First-principles data

r2SCAN gives a phosphorus substitutional on selenium (site 2 of 4) in Pb7Se4Te3 (Cm, no. 8) (1 out of 12) (remark: doubtful: it includes the strain energy of another functional's geometry) a ΔE_sub of 2.01 eV.
HSE06 predicts that C substituting for N (site 1 of 2) in Hf2ZrN2 (R3m) (1 in 14) has a ΔE_sub of 1.32 eV.
r2SCAN predicts that a phosphorus substitutional on nitrogen (next to 1 Cr) in LaZr2CrN4 (P21/m, no. 11) (1 out of 16) has a ΔE_sub of 1.62 eV.
PBEsol predicts that Ni substituting for Pd in La2PdAs2 (P63/mmc) (1 in 6) has a ΔE_sub of 0.58 eV.
LDA predicts that a silicon substitutional on phosphorus (next to 4 Al) in GaAlPSb (P-4m2, no. 115) (1 out of 8) has a ΔE_sub of 1.77 eV.
HSE06 predicts that a cadmium substitutional on mercury in Cu2HgSnSTe3 (Cm, no. 8) (1 out of 4) has a ΔE_sub of -0.70 eV.
HSE06 gives a nitrogen substitutional on carbon (site 1 of 4) in SnSi5C4Ge2 (Pmm2, no. 25) (1 out of 16) a ΔE_sub of 0.25 eV.
r2SCAN+SOC gives Ag substituting for Ge in Y5Ge3 (P63/mcm) (1 in 12) (remark: doubtful: it includes the strain energy of another functional's geometry) a ΔE_sub of 2.37 eV.
LDA predicts that a beryllium substitutional on nickel (14-fold site) in dinickel germanide (P63/mmc, no. 194) (1 out of 24) (remark: doubtful: it includes the strain energy of another functional's geometry) has a ΔE_sub of 0.20 eV.
r2SCAN predicts that Se substituting for P in AlP (P42/mnm) (1 in 32) (remark: doubtful) has a ΔE_sub of 0.79 eV.
MACE-MPA-0 (machine-learned potential) gives Br substituting for S (next to 4 Zn) in MgZn2S3 (P31m) (1 in 18) a ΔE_sub of 0.24 eV.
r2SCAN gives a manganese substitutional on copper (site 3 of 3) in Ca2Cu4AlGe3 (C222, no. 21) (1 out of 12) a ΔE_sub of 0.57 eV.